Computed values

Formula; Space group; System; Theory; Result
BaNi3Li2; P6/mmm; on the lattice of BaNi3Zn2; DFT-PBEsol; "near-Fermi-level density of states (DOS, window half-width ≈ 0.2 eV) 0.422 states/eV per atom; largest atomic spin magnetic moment 0.000 μ_B; Drude plasma energy ħω_p averaged over directions 2.825 eV; intraband plasma frequency ω_p (E ∥ ab) 3.155 eV; unscreened plasma frequency along c 2.010 eV; ρ × λ (directional average) 21.87 10⁻¹⁶ Ω m²"
VLi2CsO4; I-42m; -; HSE12+SOC; theoretical energy gap 5.30 eV